compound	system	theory	remark	result
amorphous In-Ga-Zn oxide (In:Ga:Zn = 1:2:1)	O atom (bonded to 1 In and 2 Ga at 1.82 to 2.28 Å), defect-free, quenched sample 6	LAK on r²SCAN geometries	such values missed their lab check; a learned potential made the glass	¹⁷O quadrupolar coupling constant C_Q 4.03 MHz
hydroxyl-terminated monoclinic HfO$_2$(-111) with 2.3 terminal and 2.3 bridged OH per nm²	band of the Mo-O stretch of O bonded to Mo (one mode per cell) at the reacting site after the step O-H* + MoF6 → O-MoF5* + HF, 1.3 nm² surface cell	r²SCAN+rVV10	not checked against measurements; other bonds also changed, which the equation doesn't show; the product may have lower forms	infrared intensity per cell for polarization perpendicular to the surface 5.2 km/mol